Simulation summary

Formula & Method & Remark & Valence offset (film less substrate) [eV] & Conduction offset (film less substrate) [eV] \\
\hline
trigonal CaZn$_{2}$P$_{2}$ (0001)/orthorhombic LaOS (110) heterojunction & r2SCAN+rVV10 with HSE06 band edges & - & -0.154 & -1.17 \\
trigonal SnSe$_{2}$ (0001)/hexagonal MoTe$_{2}$ (0001) heterojunction & r2SCAN+rVV10 with HSE06 band edges & - & -0.817 & -0.757 \\
hexagonal ZnO (11$\bar{2}$0)/trigonal BaZnO$_{2}$ (0001) heterojunction & r2SCAN+rVV10 with HSE06 band edges & - & -0.437 & -1.90 \\
cubic RuTe$_{2}$ (100)/tetragonal ThOTe (001) heterojunction & r2SCAN+rVV10 with HSE06 band edges & - & -0.264 & -0.105 \\
cubic potassium hexachloroplatinate (110) on cubic gallium arsenide (110) & r2SCAN+rVV10 with HSE06 band edges & - & -1.89 & -0.269 \\
rhombohedral BaSiF$_{6}$ (11$\bar{2}$0)/hexagonal MoSe$_{2}$ (0001) heterojunction & r2SCAN+rVV10 with HSE06 band edges & - & -4.95 & 3.97 \\
cubic PbS (100)/tetragonal PbTiO$_{3}$ (210) heterojunction & r2SCAN+rVV10 with HSE06 band edges & - & 1.72 & -0.697 \\
Fm-3m SrO(100) on Fm-3m CaS(100) & r2SCAN+rVV10 with HSE06 band edges & - & 0.00985 & 1.39 \\
tetragonal CdSnAs$_{2}$ (110)/SiC (110) [F$\bar{4}$3m] heterojunction & r2SCAN+rVV10 with HSE06 band edges & - & 1.21 & -0.825 \\
cubic LaAlO$_{3}$ (100)/cubic GaP (100) heterojunction, coincidence cell 2 & r2SCAN+rVV10 with HSE06 band edges & - & -2.72 & -0.0654 \\
P4/nmm NdOCl(001) on Pm-3m BaSnO3(100) & r2SCAN+rVV10 with HSE06 band edges & 4f levels left out & -2.01 & 1.34 \\
orthorhombic AlGaN$_{2}$ (010) [wurtzite (10-10)]/trigonal MgAl$_{2}$C$_{2}$ (10$\bar{1}$1) heterojunction & r2SCAN+rVV10 with HSE06 band edges & - & -2.28 & -0.420 \\
cubic GaP (110)/rhombohedral MgTiO$_{3}$ (01$\bar{1}$2) heterojunction & r2SCAN+rVV10 with HSE06 band edges & - & 2.90 & -0.151 \\
cubic BP (110)/rhombohedral AgInO$_{2}$ (01$\bar{1}$2) heterojunction & r2SCAN+rVV10 with HSE06 band edges & - & 1.09 & 1.42 \\
tetragonal Bi$_{2}$MgO$_{6}$ (101)/trigonal SiO$_{2}$ (10$\bar{1}$0) heterojunction & r2SCAN+rVV10 with HSE06 band edges & - & 0.761 & -6.03 \\
orthorhombic CaNb$_{2}$O$_{4}$ (011)/orthorhombic MgSiN$_{2}$ (100) heterojunction & r2SCAN+rVV10 with HSE06 band edges & - & 1.99 & -1.51 \\
hexagonal CaIn$_{2}$P$_{2}$ (0001)/cubic CaS (100) heterojunction & r2SCAN+rVV10 with HSE06 band edges & - & 2.45 & 0.197 \\
rhombohedral CdCN$_{2}$ (11$\bar{2}$0)/orthorhombic RuP$_{2}$ (010) heterojunction, coincidence cell 2 & r2SCAN+rVV10 with HSE06 band edges & - & -1.13 & 1.42 \\
Fm-3m Mg2Sn(111) on Fm-3m Xe(111) & r2SCAN+rVV10 with HSE06 band edges & - & 4.73 & -2.20 \\
rhombohedral RbTmS$_{2}$ (10$\bar{1}$1)/cubic Si (100) heterojunction & r2SCAN+rVV10 with HSE06 band edges & 4f levels left out & -1.73 & 0.336 \\
hexagonal CdSe (11$\bar{2}$0)/monoclinic SrGeO$_{3}$ (10$\bar{1}$) heterojunction, coincidence cell 2 & r2SCAN+rVV10 with HSE06 band edges & - & 2.80 & -1.01 \\
F-43m SiC(110) on Pm-3m SrTiO3(110) & r2SCAN+rVV10 with HSE06 band edges & - & 2.31 & 1.20 \\
F-43m ZnS(110) on I4/mmm Bi2O2Se(103) & r2SCAN+rVV10 with HSE06 band edges & - & -0.555 & 1.90 \\
hexagonal SrIn$_{2}$P$_{2}$ (0001)/SiO$_{2}$ (001) [P4$_{1}$2$_{1}$2] heterojunction & r2SCAN+rVV10 with HSE06 band edges & - & 3.88 & -2.67 \\